Relaxed structures from a DFT study of these cases:
- an S vacancy with added 2 H near the interface of amorphous Al2O3 on monolayer MoS2
- an S vacancy near the interface of amorphous Al2O3 on monolayer MoS2

They can include metastable forms and reference structures, such as a clean host or a free molecule. Learned potentials proposed many of the starting structures, and made any amorphous part.

A periodic cell (Al60H10Mo16O94S31), relaxed in r2SCAN+rVV10:
211
Lattice="12.6898 0 0 0 10.9897 0 0 0 19.6064" pbc="T T T"
S 0.382 7.193 1.45
S 3.601 1.68 1.548
S 6.758 1.7 1.541
S 9.939 1.679 1.536
S 1.999 4.367 1.512
S 8.337 4.425 1.53
S 11.526 4.408 1.511
S 5.173 4.451 1.534
S 3.598 7.16 1.511
S 6.773 7.165 1.501
S 9.915 7.184 1.508
S 2.062 9.895 1.54
S 5.182 9.938 1.513
S 8.362 9.94 1.515
S 11.506 9.921 1.538
S 0.411 1.662 1.603
Mo 1.94 6.229 3.001
Mo 11.518 6.264 3.039
Mo 2.027 0.741 3.099
Mo 11.518 0.748 3.107
Mo 5.187 0.765 3.102
Mo 8.347 0.772 3.089
Mo 0.418 3.51 3.109
Mo 3.582 3.527 3.099
Mo 6.752 3.533 3.1
Mo 9.937 3.52 3.082
Mo 5.204 6.34 3.066
Mo 8.348 6.263 3.08
Mo 0.419 8.976 3.058
Mo 3.698 8.955 3.069
Mo 6.78 9.012 3.062
Mo 9.935 9.008 3.086
H 4.361 7.591 4.142
H 2.855 6.794 4.299
S 3.6 1.68 4.647
S 9.934 1.691 4.641
S 2 4.468 4.635
S 5.149 4.51 4.633
S 11.517 4.462 4.617
S 0.422 7.154 4.601
S 6.774 7.203 4.644
S 9.949 7.173 4.624
S 2.056 9.819 4.581
S 8.353 9.926 4.643
S 11.54 9.897 4.643
S 0.429 1.664 4.664
S 6.763 1.696 4.658
S 8.353 4.435 4.651
S 5.212 9.905 4.652
H 1.974 10.64 6.564
H 8.342 6.983 6.765
H 9.061 2.023 7.075
H 3.221 2.334 7.302
O 2.249 2.641 7.345
O 11.38 3.524 7.323
O 2.291 10.909 7.44
O 10.55 9.158 7.645
O 11.654 6.595 7.682
O 8.523 6.899 7.712
O 12.354 0.649 7.821
O 4.722 2.044 7.769
O 0.759 8.906 7.846
O 9.463 1.658 7.869
O 6.648 4.564 8.002
O 1.076 5.35 8.049
O 3.857 4.793 8.101
Al 12.006 4.905 8.106
Al 1.348 1.316 8.213
Al 11.263 2.042 8.173
Al 10.234 7.564 8.182
Al 12.002 9.882 8.207
Al 0.777 7.153 8.284
O 2.74 7.579 8.292
Al 5.253 3.611 8.396
O 4.557 9.896 8.427
Al 2.199 4.061 8.464
Al 2.53 9.382 8.455
Al 7.13 6.079 8.605
O 5.623 7.14 8.58
Al 5.163 0.617 8.687
Al 3.963 6.42 8.761
O 6.833 1.081 9.118
O 0.501 2.769 9.194
Al 8.549 1.411 9.393
Al 5.539 8.733 9.369
O 2.368 1.109 9.653
O 11.577 4.851 9.844
O 10.887 1.941 9.937
O 10.113 7.242 9.891
O 0.254 7.323 9.994
O 12.026 9.909 9.995
O 9.373 0.051 10.161
O 5.26 3.397 10.192
O 2.628 3.766 10.153
O 6.905 9.353 10.24
O 2.176 9.654 10.225
O 7.61 6.199 10.309
O 4.866 0.551 10.5
O 3.706 6.169 10.519
Al 1.616 2.385 10.642
O 8.026 2.582 10.634
Al 11.783 3.3 10.672
Al 11.541 6.425 10.746
Al 11.231 0.296 10.807
Al 3.135 0.15 10.947
Al 6.208 1.931 10.859
O 4.667 8.571 10.892
Al 0.59 8.863 10.897
Al 3.998 4.457 11.106
Al 8.246 10.113 11.087
Al 8.943 7.161 11.312
O 0.176 0.915 11.385
Al 3.434 7.564 11.636
Al 5.642 9.956 11.75
O 0.497 3.251 11.831
Al 6.845 5.622 11.782
O 9.18 8.848 11.848
O 7.067 0.188 11.995
O 10.564 3.553 12.025
O 2.621 1.677 12.137
Al 8.849 3.137 12.06
O 10.25 6.247 12.097
O 1.775 7.947 12.136
O 12.582 5.716 12.244
O 5.325 4.976 12.287
O 12.065 8.434 12.309
O 3.919 10.354 12.422
O 10.652 10.849 12.497
O 5.878 2.292 12.626
O 2.881 4.394 12.637
O 7.717 4.329 12.682
O 7.749 6.811 12.736
Al 0.766 1.548 12.91
Al 10.567 9.131 13.026
Al 1.013 4.443 13.088
Al 10.957 4.959 13.09
Al 0.475 7.185 13.129
O 8.833 1.819 13.203
O 6.221 9.034 13.191
O 4.024 7.14 13.319
Al 7.095 1.26 13.62
Al 3.22 2.717 13.614
Al 10.332 1.068 13.709
Al 6.096 3.831 13.69
O 1.428 0.043 13.797
Al 3.165 10.832 13.877
Al 3.397 5.606 14.017
O 12.016 1.563 14.084
O 1.49 2.868 14.133
Al 8.122 5.748 14.104
O 1.568 5.892 14.143
Al 4.928 8.401 14.172
O 12.194 4.362 14.304
O 9.652 4.822 14.311
O 4.347 3.898 14.486
O 9.481 8.666 14.47
O 3.759 1.305 14.661
O 12.108 7.168 14.663
O 6.89 2.631 14.824
O 6.569 5.269 14.807
Al 7.508 9.153 14.76
O 6.967 10.917 14.806
O 3.673 9.501 14.938
O 11.729 9.767 14.911
Al 0.272 10.969 15.105
O 9.793 0.449 15.219
Al 12.61 2.848 15.384
O 6.046 8.252 15.505
Al 0.077 5.659 15.661
O 8.479 6.591 15.718
O 3.661 5.886 15.816
Al 10.146 7.146 15.76
Al 9.931 4.364 16.035
Al 12.557 8.393 15.99
Al 10.052 9.816 16.028
O 10.823 2.836 16.227
O 1.16 9.651 16.223
O 0.523 1.312 16.262
Al 4.439 4.349 16.254
Al 4.103 1.451 16.413
O 11.029 5.69 16.4
O 8.268 9.637 16.435
O 0.698 4.133 16.477
Al 2.899 9.54 16.518
Al 7.091 0.036 16.649
Al 7.044 2.77 16.591
Al 7.115 5.528 16.595
O 0.988 7.022 16.617
Al 9.873 1.415 16.686
O 3.374 3.026 16.821
O 8.359 4.15 16.782
O 10.916 8.365 16.773
O 5.758 1.331 16.888
O 8.184 1.457 17.148
O 5.929 4.106 17.053
Al 2.659 6.632 17.117
O 3.035 0.213 17.209
Al 5.595 8.093 17.198
O 3.661 8.156 17.332
O 10.601 0.016 17.481
Al 1.987 3.833 17.622
Al 1.379 0.79 17.685
O 6.348 6.666 17.686
O 5.971 9.805 17.697
H 11.365 10.878 18.073
O 2.644 5.302 18.208
H 5.437 10.254 18.362
O 1.54 2.367 18.558
O 0.373 10.842 18.724
H 0.55 9.936 18.98
H 1.043 2.37 19.397

A periodic cell (Al60H10Mo16O94S31), relaxed in r2SCAN+rVV10:
211
Lattice="12.6898 0 0 0 10.9897 0 0 0 19.6064" pbc="T T T"
S 3.77 7.155 1.442
S 3.763 1.669 1.531
S 5.37 4.413 1.53
S 0.605 7.159 1.55
S 2.143 9.939 1.503
S 5.391 9.944 1.499
S 0.544 1.704 1.642
S 6.944 1.693 1.577
S 10.093 1.687 1.597
S 2.15 4.415 1.569
S 8.513 4.432 1.598
S 11.685 4.437 1.589
S 6.903 7.153 1.578
S 10.083 7.178 1.589
S 8.516 9.919 1.583
S 11.639 9.916 1.601
Mo 3.768 9.014 2.965
Mo 2.179 0.758 3.097
Mo 5.34 0.755 3.097
Mo 8.506 0.76 3.144
Mo 3.768 3.499 3.092
Mo 6.915 3.518 3.144
Mo 2.29 6.216 3.073
Mo 5.226 6.184 3.073
Mo 8.497 6.257 3.142
Mo 11.699 6.272 3.121
Mo 0.595 9.006 3.093
Mo 6.904 9.012 3.11
Mo 11.672 0.755 3.156
Mo 0.589 3.542 3.164
Mo 10.104 3.524 3.155
Mo 10.085 9.002 3.159
H 3.755 7.46 3.986
S 3.758 1.662 4.644
S 6.809 7.149 4.644
S 0.693 7.159 4.631
S 2.225 9.853 4.588
S 5.283 9.875 4.631
S 0.6 1.674 4.692
S 6.902 1.67 4.692
S 10.096 1.683 4.7
S 5.275 4.438 4.697
S 8.501 4.433 4.711
S 2.253 4.469 4.69
S 11.697 4.475 4.688
S 10.099 7.173 4.701
S 8.48 9.909 4.702
S 11.711 9.898 4.693
H 2.013 10.672 6.542
H 8.269 6.988 6.745
H 8.935 1.864 7.012
H 3.162 2.312 7.301
O 11.318 3.502 7.328
O 2.195 2.624 7.358
O 2.235 10.908 7.458
O 10.498 9.145 7.643
O 11.614 6.576 7.68
O 8.47 6.89 7.69
O 12.288 0.639 7.814
O 9.368 1.606 7.832
O 4.672 2.028 7.778
O 0.71 8.889 7.847
O 6.61 4.542 8.005
O 1.03 5.33 8.041
Al 11.149 2 8.115
O 3.819 4.782 8.096
Al 11.961 4.881 8.096
Al 1.278 1.308 8.217
Al 10.184 7.544 8.153
Al 11.953 9.866 8.188
Al 0.727 7.134 8.267
O 2.69 7.563 8.291
Al 5.212 3.595 8.383
Al 2.472 9.366 8.439
O 4.501 9.877 8.424
Al 2.165 4.055 8.451
Al 7.086 6.066 8.581
O 5.576 7.123 8.576
Al 5.114 0.595 8.675
Al 3.917 6.409 8.748
O 6.781 1.064 9.124
O 0.452 2.759 9.219
Al 8.502 1.396 9.386
Al 5.482 8.714 9.358
O 2.302 1.093 9.662
O 11.535 4.824 9.836
O 10.8 1.921 9.888
O 10.065 7.216 9.867
O 0.21 7.303 9.987
O 11.975 9.896 9.982
O 2.593 3.763 10.143
O 9.317 0.027 10.153
O 5.218 3.387 10.186
O 6.844 9.341 10.228
O 2.126 9.636 10.219
O 7.564 6.183 10.292
O 4.815 0.53 10.494
O 3.664 6.161 10.515
Al 1.586 2.392 10.635
O 7.978 2.568 10.625
Al 11.754 3.25 10.625
Al 11.493 6.398 10.717
Al 11.158 0.277 10.784
Al 6.162 1.916 10.837
Al 3.084 0.125 10.931
O 4.618 8.556 10.892
Al 0.537 8.848 10.875
Al 3.96 4.45 11.088
Al 8.186 10.091 11.068
Al 8.896 7.131 11.282
O 0.075 0.923 11.38
Al 3.385 7.551 11.632
Al 5.593 9.947 11.73
O 0.456 3.24 11.826
Al 6.801 5.604 11.76
O 9.116 8.817 11.82
O 7.024 0.169 11.987
Al 8.811 3.117 12.044
O 10.529 3.521 12
O 2.569 1.665 12.132
O 10.203 6.227 12.075
O 1.728 7.935 12.133
O 12.536 5.708 12.241
O 5.281 4.966 12.276
O 12.013 8.428 12.296
O 3.871 10.34 12.417
O 10.586 10.821 12.488
O 5.834 2.269 12.609
O 2.828 4.389 12.624
O 7.669 4.307 12.67
O 7.7 6.784 12.726
Al 0.702 1.541 12.89
Al 10.494 9.099 12.98
Al 0.962 4.437 13.07
Al 10.908 4.932 13.059
Al 0.419 7.187 13.113
O 8.79 1.805 13.193
O 6.184 9.021 13.172
O 3.97 7.127 13.339
Al 7.054 1.24 13.603
Al 3.162 2.7 13.591
Al 6.062 3.803 13.649
Al 10.285 1.044 13.699
O 1.38 0.041 13.776
Al 3.117 10.832 13.865
Al 3.337 5.583 14.001
O 11.968 1.549 14.081
O 1.44 2.864 14.129
Al 8.064 5.72 14.092
O 1.518 5.877 14.149
Al 4.889 8.407 14.155
O 12.143 4.352 14.292
O 9.603 4.8 14.286
O 4.309 3.879 14.439
O 9.448 8.638 14.447
O 3.703 1.306 14.66
O 12.085 7.182 14.656
Al 7.471 9.141 14.738
O 6.841 2.617 14.809
O 6.503 5.24 14.812
O 6.926 10.902 14.793
O 3.656 9.517 14.934
O 11.685 9.78 14.952
Al 0.246 10.961 15.101
O 9.744 0.444 15.214
Al 12.562 2.834 15.36
O 6.006 8.244 15.49
Al 0.025 5.663 15.619
O 8.427 6.567 15.705
Al 10.089 7.143 15.744
O 3.564 5.788 15.855
Al 9.903 4.347 16.007
Al 12.506 8.404 15.996
Al 10.023 9.811 16.023
O 10.801 2.825 16.223
Al 4.5 4.311 16.165
O 1.154 9.624 16.169
O 0.508 1.313 16.259
Al 4.079 1.434 16.408
O 10.989 5.684 16.363
O 8.232 9.614 16.41
O 0.674 4.144 16.454
Al 2.878 9.559 16.51
Al 7.06 0.017 16.637
Al 7.028 2.743 16.578
Al 7.097 5.504 16.598
O 0.932 7.001 16.626
Al 9.847 1.401 16.686
O 3.388 3.05 16.815
O 8.337 4.126 16.757
O 10.862 8.344 16.767
O 5.732 1.317 16.868
Al 2.605 6.69 17.036
O 8.155 1.435 17.139
O 5.92 4.075 17.068
O 2.997 0.222 17.207
Al 5.585 8.085 17.186
O 3.622 8.142 17.297
Al 1.944 3.742 17.541
O 10.564 10.988 17.471
Al 1.338 0.772 17.692
O 6.279 6.629 17.661
O 5.932 9.786 17.687
H 11.312 10.825 18.078
O 2.518 5.319 18.232
H 5.574 10.157 18.505
O 1.534 2.358 18.557
O 0.306 10.769 18.622
H 2.589 5.409 19.199
H 1.079 2.346 19.431
H 0.567 10.216 19.36

A periodic cell (Al60H10Mo16O94S31, net moment 2 μB), relaxed in r2SCAN+rVV10:
211
Lattice="12.6898 0 0 0 10.9897 0 0 0 19.6064" pbc="T T T"
S 3.642 7.125 1.392
S 3.638 1.627 1.504
S 6.809 1.641 1.517
S 9.973 1.644 1.537
S 2.033 4.374 1.499
S 5.224 4.368 1.47
S 8.388 4.389 1.521
S 11.566 4.392 1.517
S 0.442 7.147 1.46
S 6.821 7.136 1.483
S 9.963 7.146 1.52
S 2.047 9.88 1.488
S 5.242 9.886 1.472
S 8.394 9.888 1.52
S 11.524 9.89 1.539
S 0.431 1.648 1.593
Mo 3.639 3.477 3.045
Mo 2.064 6.245 2.973
Mo 5.199 6.219 2.981
Mo 3.653 8.929 2.974
Mo 0.454 8.957 3.047
Mo 2.059 0.71 3.066
Mo 5.22 0.707 3.06
Mo 8.382 0.724 3.085
Mo 11.547 0.718 3.107
Mo 0.463 3.499 3.095
Mo 6.793 3.477 3.071
Mo 9.978 3.487 3.082
Mo 8.378 6.221 3.071
Mo 11.573 6.236 3.054
Mo 6.8 8.959 3.057
Mo 9.965 8.97 3.093
H 3.636 7.135 3.911
S 0.474 1.638 4.643
S 3.644 1.634 4.6
S 6.785 1.64 4.634
S 9.964 1.655 4.641
S 5.184 4.439 4.601
S 8.377 4.394 4.635
S 11.568 4.434 4.614
S 2.093 4.468 4.598
S 0.526 7.137 4.594
S 6.733 7.128 4.607
S 9.976 7.134 4.63
S 2.086 9.8 4.565
S 5.185 9.821 4.599
S 8.368 9.876 4.64
S 11.575 9.864 4.64
H 1.987 2.956 6.379
H 2.029 10.683 6.529
H 8.315 6.997 6.751
H 9 1.887 7.011
H 3.878 2.053 7.335
O 2.149 2.703 7.301
O 11.375 3.543 7.331
O 2.286 10.948 7.431
O 11.624 6.636 7.681
O 8.495 6.925 7.702
O 10.51 9.199 7.665
O 12.323 0.68 7.826
O 4.746 2.025 7.784
O 0.734 8.942 7.845
O 9.415 1.665 7.852
O 6.639 4.578 8.031
O 1.04 5.384 8.049
Al 11.192 2.051 8.129
O 3.812 4.785 8.117
Al 11.963 4.946 8.096
Al 1.303 1.325 8.214
Al 10.198 7.599 8.178
Al 11.97 9.906 8.205
Al 0.737 7.186 8.27
O 2.709 7.6 8.29
Al 5.237 3.688 8.446
Al 2.488 9.4 8.441
O 4.56 9.886 8.424
Al 2.113 4.087 8.528
Al 7.121 6.107 8.606
O 5.593 7.134 8.582
Al 5.198 0.539 8.738
Al 3.923 6.434 8.754
O 6.811 1.132 9.083
O 0.541 2.822 9.201
Al 8.528 1.441 9.391
Al 5.53 8.716 9.379
O 2.39 1.164 9.614
O 11.558 4.881 9.837
O 10.881 1.973 9.904
O 10.09 7.271 9.89
O 0.233 7.354 9.986
O 12.011 9.941 9.993
O 9.348 0.089 10.167
O 5.227 3.385 10.197
O 2.624 3.786 10.177
O 6.888 9.388 10.227
O 2.151 9.703 10.208
O 7.59 6.24 10.312
O 4.855 0.564 10.503
O 3.682 6.186 10.515
O 8 2.604 10.633
Al 1.607 2.401 10.656
Al 11.772 3.331 10.66
Al 11.522 6.454 10.745
Al 11.22 0.33 10.798
Al 3.109 0.18 10.941
Al 6.198 1.944 10.891
O 4.652 8.584 10.894
Al 0.57 8.887 10.895
Al 3.981 4.484 11.128
Al 8.232 10.137 11.095
Al 8.937 7.199 11.324
O 0.182 0.961 11.351
Al 3.42 7.576 11.642
O 0.481 3.281 11.829
Al 6.839 5.656 11.79
Al 5.616 9.974 11.756
O 9.176 8.886 11.862
O 7.035 0.225 11.977
O 10.548 3.573 12.012
O 2.614 1.702 12.121
Al 8.832 3.163 12.059
O 10.235 6.265 12.092
O 1.762 7.973 12.123
O 12.568 5.741 12.237
O 5.317 4.999 12.274
O 12.053 8.458 12.305
O 3.893 10.378 12.408
O 10.652 10.889 12.486
O 5.852 2.318 12.639
O 2.871 4.416 12.643
O 7.702 4.354 12.676
O 7.742 6.841 12.742
Al 0.743 1.58 12.905
Al 0.997 4.468 13.092
Al 10.942 4.979 13.088
Al 0.462 7.207 13.127
Al 10.579 9.178 13.062
O 8.811 1.838 13.189
O 6.203 9.056 13.184
O 4.014 7.157 13.316
Al 7.077 1.287 13.634
Al 3.209 2.739 13.621
Al 10.313 1.099 13.706
Al 6.08 3.86 13.705
O 1.407 0.071 13.763
Al 3.144 10.849 13.871
Al 3.382 5.629 14.027
O 11.993 1.599 14.063
O 1.476 2.888 14.125
Al 8.112 5.773 14.109
O 1.556 5.919 14.134
Al 4.918 8.418 14.176
O 12.18 4.383 14.299
O 9.636 4.837 14.306
O 4.331 3.925 14.495
O 9.45 8.689 14.472
O 3.742 1.321 14.65
O 12.091 7.181 14.657
O 6.882 2.658 14.825
O 6.556 5.297 14.798
Al 7.501 9.174 14.77
O 6.95 10.936 14.803
O 3.668 9.525 14.927
O 11.692 9.781 14.857
Al 0.261 10.961 15.081
O 9.771 0.473 15.209
Al 12.585 2.859 15.382
O 6.037 8.277 15.506
Al 0.052 5.672 15.667
O 8.463 6.609 15.721
O 3.647 5.92 15.807
Al 10.125 7.166 15.769
Al 9.907 4.381 16.036
Al 12.543 8.398 15.986
Al 10.028 9.84 16.027
O 1.155 9.637 16.12
O 0.495 1.31 16.24
O 10.801 2.853 16.22
Al 4.395 4.376 16.282
Al 4.081 1.463 16.409
O 11.007 5.707 16.398
O 8.249 9.662 16.438
O 0.674 4.142 16.474
Al 2.877 9.557 16.504
Al 7.021 2.788 16.595
Al 7.088 5.544 16.594
O 0.962 7.024 16.622
Al 7.066 0.055 16.656
Al 9.854 1.429 16.687
O 3.341 3.031 16.809
O 8.334 4.169 16.778
O 10.904 8.392 16.758
O 5.738 1.354 16.876
O 5.902 4.124 17.043
O 8.163 1.474 17.145
Al 2.641 6.656 17.114
O 2.997 0.23 17.186
Al 5.57 8.113 17.199
O 3.637 8.178 17.318
O 10.585 0.025 17.462
Al 1.962 3.843 17.624
Al 1.352 0.82 17.677
O 6.315 6.679 17.674
O 5.943 9.823 17.689
H 11.345 10.85 18.056
O 2.668 5.3 18.17
H 5.504 10.224 18.451
O 1.51 2.385 18.554
O 0.332 10.775 18.587
H 0.617 10.199 19.299
H 1.024 2.379 19.404

A periodic cell (Al60H10Mo16O94S31, charge +2), relaxed in r2SCAN+rVV10:
211
Lattice="12.6898 0 0 0 10.9897 0 0 0 19.6064" pbc="T T T"
S 3.734 1.53 1.545
S 2.113 4.218 1.537
S 0.536 7.013 1.521
S 3.738 7.014 1.53
S 2.153 9.762 1.527
S 5.377 9.826 1.506
S 0.525 1.511 1.635
S 10.076 1.534 1.596
S 6.92 1.579 1.581
S 5.322 4.325 1.583
S 8.475 4.294 1.606
S 11.643 4.268 1.576
S 6.872 7.007 1.593
S 10.048 7.024 1.588
S 8.512 9.791 1.576
S 11.646 9.757 1.593
Mo 2.149 6.013 3.031
Mo 3.845 8.887 3.022
Mo 2.159 0.588 3.103
Mo 5.328 0.638 3.108
Mo 8.485 0.63 3.143
Mo 3.718 3.363 3.101
Mo 11.666 6.11 3.116
Mo 0.581 8.828 3.096
Mo 6.91 8.884 3.105
Mo 10.074 8.852 3.148
Mo 11.657 0.589 3.156
Mo 0.546 3.355 3.153
Mo 6.885 3.395 3.158
Mo 10.07 3.367 3.152
Mo 8.465 6.12 3.157
Mo 5.234 6.153 3.155
H 3.498 6.22 4.158
H 4.338 7.642 4.17
S 3.732 1.531 4.648
S 0.638 6.989 4.623
S 2.229 9.682 4.588
S 0.579 1.501 4.683
S 6.888 1.549 4.694
S 10.079 1.527 4.695
S 2.155 4.28 4.662
S 5.261 4.319 4.693
S 8.477 4.291 4.716
S 11.658 4.295 4.665
S 10.082 7.028 4.689
S 6.841 7.059 4.688
S 11.696 9.73 4.686
S 5.335 9.793 4.655
S 8.485 9.777 4.69
H 1.9 10.622 6.555
H 8.283 7.057 6.777
H 9.137 2.39 7.222
H 3.248 2.37 7.275
O 2.266 2.671 7.286
O 11.338 3.604 7.3
O 2.283 10.933 7.386
O 10.53 9.216 7.638
O 4.711 2.078 7.732
O 11.627 6.658 7.659
O 8.495 6.951 7.715
O 12.344 0.695 7.784
O 0.744 8.956 7.814
O 9.482 1.793 7.894
O 6.628 4.603 7.985
O 1.052 5.397 8.016
Al 1.356 1.348 8.148
O 3.827 4.825 8.077
Al 11.981 4.977 8.103
Al 11.334 2.135 8.223
Al 10.206 7.613 8.182
Al 11.998 9.94 8.187
Al 0.77 7.206 8.271
O 2.715 7.619 8.273
Al 5.228 3.65 8.379
Al 2.162 4.085 8.428
Al 2.533 9.425 8.443
O 4.527 9.929 8.416
Al 7.101 6.12 8.611
O 5.593 7.173 8.572
Al 5.145 0.653 8.672
Al 3.931 6.452 8.749
O 6.809 1.126 9.098
O 0.476 2.8 9.078
Al 8.516 1.477 9.376
Al 5.512 8.766 9.367
O 2.332 1.142 9.615
O 11.534 4.919 9.833
O 10.077 7.31 9.888
O 10.906 2.009 9.979
O 0.223 7.378 9.97
O 12.01 9.971 9.977
O 9.349 0.116 10.139
O 2.568 3.786 10.124
O 5.208 3.426 10.169
O 6.875 9.396 10.234
O 2.15 9.703 10.206
O 7.578 6.243 10.312
O 4.832 0.601 10.475
O 3.658 6.198 10.5
Al 1.533 2.405 10.596
O 7.984 2.634 10.63
Al 11.668 3.417 10.736
Al 11.19 0.346 10.8
Al 11.505 6.506 10.752
Al 3.107 0.207 10.935
Al 6.169 1.967 10.853
O 4.636 8.601 10.889
Al 0.575 8.902 10.89
Al 3.941 4.486 11.088
Al 8.218 10.173 11.072
Al 8.898 7.227 11.316
O 0.177 0.941 11.352
Al 3.406 7.585 11.631
Al 5.609 9.991 11.746
O 0.428 3.28 11.793
Al 6.797 5.676 11.783
O 9.146 8.912 11.849
O 7.026 0.233 11.983
O 2.571 1.716 12.108
Al 8.777 3.19 12.073
O 10.479 3.643 12.054
O 10.211 6.326 12.098
O 1.747 7.985 12.119
O 12.537 5.754 12.225
O 5.277 5.009 12.261
O 12.032 8.467 12.28
O 3.891 10.406 12.407
O 10.628 10.898 12.482
O 5.835 2.335 12.616
O 2.829 4.425 12.615
O 7.662 4.387 12.698
O 7.695 6.869 12.739
Al 0.746 1.571 12.901
Al 10.546 9.177 13.035
Al 0.961 4.475 13.07
Al 10.898 5.048 13.112
Al 0.445 7.219 13.115
O 8.785 1.861 13.201
O 6.175 9.072 13.195
O 3.986 7.163 13.316
Al 7.046 1.299 13.615
Al 3.177 2.753 13.588
Al 10.286 1.109 13.698
Al 6.046 3.876 13.68
O 1.389 0.071 13.786
Al 3.128 10.862 13.867
Al 3.342 5.635 14.015
O 11.976 1.597 14.058
O 1.44 2.903 14.104
Al 8.052 5.812 14.12
O 1.522 5.925 14.125
Al 4.88 8.427 14.174
O 12.142 4.403 14.289
O 9.597 4.916 14.327
O 4.296 3.938 14.467
O 9.43 8.702 14.47
O 3.711 1.344 14.643
O 12.065 7.198 14.639
O 6.836 2.673 14.82
O 6.501 5.315 14.817
Al 7.465 9.18 14.758
O 6.927 10.948 14.797
O 3.615 9.525 14.927
O 11.684 9.79 14.861
Al 0.215 0.017 15.082
O 9.755 0.481 15.207
Al 12.557 2.886 15.365
O 5.998 8.283 15.507
Al 0.026 5.697 15.65
O 8.403 6.655 15.739
O 3.595 5.904 15.827
Al 10.079 7.184 15.769
Al 9.882 4.41 16.038
Al 12.507 8.424 15.961
Al 10.004 9.852 16.014
O 0.464 1.346 16.246
O 10.77 2.877 16.204
Al 4.406 4.378 16.231
O 1.089 9.701 16.239
Al 4.052 1.491 16.395
O 10.981 5.737 16.404
O 8.22 9.683 16.435
O 0.648 4.167 16.457
Al 2.838 9.57 16.506
Al 7.038 0.079 16.643
Al 6.998 2.816 16.587
Al 7.059 5.576 16.609
O 0.938 7.063 16.6
Al 9.823 1.458 16.667
O 3.33 3.069 16.815
O 8.309 4.197 16.783
O 10.874 8.412 16.759
O 5.706 1.372 16.88
O 8.136 1.498 17.138
O 5.881 4.148 17.063
Al 2.598 6.661 17.124
O 2.989 0.247 17.191
Al 5.533 8.138 17.197
O 3.601 8.192 17.334
O 10.559 0.064 17.469
Al 1.935 3.869 17.601
Al 1.327 0.811 17.661
O 6.292 6.716 17.708
O 5.918 9.853 17.691
H 11.301 10.94 18.085
O 2.539 5.344 18.241
H 5.322 10.338 18.271
O 1.486 2.396 18.545
H 0.431 9.904 18.757
O 0.392 10.863 18.778
H 0.949 2.415 19.351
